HSE06 fit to orders gives YMoO3 (Pnma) (transition: Néel) a mean-field Néel temperature T_N from HSE06 energy mapping of 397 K, a paramagnetic Curie temperature θ_p by energy-mapping analysis with HSE06 of -430 K, a width of the magnon spectrum from mapping HSE06 energies of magnetic orders onto a spin model of 69 meV and a magnon speed from a fit to HSE06 energies of magnetic configurations of 27.2 km/s.